Calculated properties

the Ta-Rh compound TaRh<sub>2</sub> in P6<sub>3</sub>/mmc, hexagonal was studied in DFT-r2SCAN, where its average DOS within approximately ±0.4 eV of the Fermi level equals 0.726 states/eV per atom.
An arsenic atom occupying a germanium lattice site in strontium gold aluminum germanide Sr<sub>2</sub>Au<sub>4</sub>Al<sub>3</sub>Ge in P-4m2, tetragonal (1 out of 4) was studied in DFT-PBEsol, where its average DOS within approximately ±0.4 eV of the Fermi level equals 0.426 states/eV per atom.
An arsenic atom occupying an antimony lattice site in Ti<sub>4</sub>CSb<sub>2</sub>P in P-3m1, trigonal (1 out of 8) was studied in DFT-PBEsol, where its average DOS within approximately ±0.4 eV of the Fermi level equals 0.587 states/eV per atom.
Sb substituting for Si (site 1 of 3) in Ca2Pt3ZnSi4 in C222 (1 in 12) was studied in HSEsol, where its average DOS within approximately ±0.4 eV of the Fermi level equals 0.312 states/eV per atom.
Neutral sulfur on the selenium site (site 5 of 5) in ordered HfS<sub>0.6</sub>SeTe<sub>0.4</sub> in P3m1, trigonal (supercell of 45 atoms) was studied in OFR2, where its average DOS within approximately ±0.4 eV of the Fermi level equals 0.222 states/eV per atom.
An iridium atom occupying a strontium lattice site in infinite-layer SrCuO<sub>2</sub> in P4/mmm, tetragonal (1 out of 8) was studied in MS-B86bl, where its average DOS within approximately ±0.4 eV of the Fermi level equals 0.157 states/eV per atom.
Within r2SCAN+rVV10, Ru5Rh2Al7 in P2/m is found to have an average DOS within approximately ±0.4 eV of the Fermi level of 0.566 states/eV per atom.
Within WC, a tin atom occupying an indium lattice site in Sc-Au-In compound Sc<sub>3</sub>AuIn<sub>2</sub> in P4/mmm, tetragonal (1 out of 8) is found to have an average DOS within approximately ±0.4 eV of the Fermi level of 0.874 states/eV per atom.
Within r2SCAN+SOC, the (001) surface plane of titanium monoarsenide in P2<sub>1</sub>3, cubic (5.0 Å thick) is found to have an average DOS within approximately ±0.4 eV of the Fermi level of 0.612 states/eV per atom.
A phosphorus atom occupying a nitrogen lattice site in Ti<sub>6</sub>CN<sub>2</sub> in P4<sub>2</sub>/mnm, tetragonal (1 out of 8) was studied in DFT-r2SCAN, where its average DOS within approximately ±0.4 eV of the Fermi level equals 0.514 states/eV per atom.
Within DFT (LDA), the Mg-Cu-Al compound Mg<sub>14</sub>CuAl in P-6m2, hexagonal is found to have an average DOS within approximately ±0.4 eV of the Fermi level of 0.347 states/eV per atom.
A lead atom occupying a germanium lattice site (site 1 of 2) in Y<sub>8</sub>Ge<sub>5</sub>Te in I-4, tetragonal (1 out of 10) was studied in TM, where its average DOS within approximately ±0.4 eV of the Fermi level equals 0.694 states/eV per atom.
Within DFT-PBEsol, In substituting for Pd in Hf3Pd3Zn2 in P63/mcm (1 in 12) is found to have an average DOS within approximately ±0.4 eV of the Fermi level of 0.578 states/eV per atom.
Within HISS, a neutral tungsten monovacancy (site 3 of 3) in Ta-W compound TaW<sub>5</sub> in C2/m, monoclinic (supercell of 36 atoms) is found to have an average DOS within approximately ±0.4 eV of the Fermi level of 0.356 states/eV per atom.
Within DFT-HSE06, the Ni-Cu compound NiCu<sub>6</sub> in P-1, triclinic is found to have an average DOS within approximately ±0.4 eV of the Fermi level of 0.284 states/eV per atom.
Sn substituting for Al (site 4 of 6) in AgCu3Al6 in P3m1 (1 in 24) was studied in SOGGA, where its average DOS within approximately ±0.4 eV of the Fermi level equals 0.287 states/eV per atom.
Within DFT-HSE06, a neutral gold monovacancy in Fe-Rh-Au compound Fe<sub>2</sub>RhAu in P4/mmm, tetragonal (supercell of 32 atoms) is found to have an average DOS within approximately ±0.4 eV of the Fermi level of 0.413 states/eV per atom, a spin polarisation near the Fermi level of -53.64 %, a total spin moment m<sub>s</sub> of the cell of 59.88 Bohr magnetons and a maximum site-projected spin moment of 3.479 Bohr magnetons.
Within DFT-HSE06, a manganese atom occupying a niobium lattice site (4-fold site) in pentaniobium trisilicide in Fmmm, orthorhombic (1 out of 20) is found to have an average DOS within approximately ±0.4 eV of the Fermi level of 0.311 states/eV per atom, a spin polarisation near the Fermi level of 12.40 %, a total spin moment m<sub>s</sub> of the cell of 3.202 Bohr magnetons and a maximum site-projected spin moment of 3.641 Bohr magnetons.
Within DFT (LDA), La2Ni4Sb2CN in C2/m is found to have an average DOS within approximately ±0.4 eV of the Fermi level of 0.734 states/eV per atom.
the Mg-In-Sn compound Mg<sub>9</sub>In<sub>2</sub>Sn in P4/mmm, tetragonal was studied in DFT (LDA), where its average DOS within approximately ±0.4 eV of the Fermi level equals 0.364 states/eV per atom.
Within DFT-r2SCAN, LiRhGa2 in Fm-3m is found to have an average DOS within approximately ±0.4 eV of the Fermi level of 0.340 states/eV per atom.
A neutral palladium monovacancy (site 3 of 3) in La-Pd-Cu-Ga compound La<sub>2</sub>Pd<sub>4</sub>CuGa<sub>3</sub> in P-4m2, tetragonal (supercell of 30 atoms) was studied in r2SCAN+D3(BJ)+SOC, where its average DOS within approximately ±0.4 eV of the Fermi level equals 0.615 states/eV per atom.
Within DFT-r2SCAN, a neutral copper monovacancy in Nb-Pt-Cu compound NbPtCu<sub>4</sub> in F-43m, cubic (supercell of 24 atoms) (remark: doubtful: the average over energy may be far from the value at the Fermi level itself, and can even change the other way) is found to have an average DOS within approximately ±0.4 eV of the Fermi level of 0.439 states/eV per atom.
the Al-Cu-Ni compound Al<sub>27</sub>CuNi<sub>17</sub> in R3m, rhombohedral was studied in DFT-PBEsol, where its average DOS within approximately ±0.4 eV of the Fermi level equals 0.266 states/eV per atom.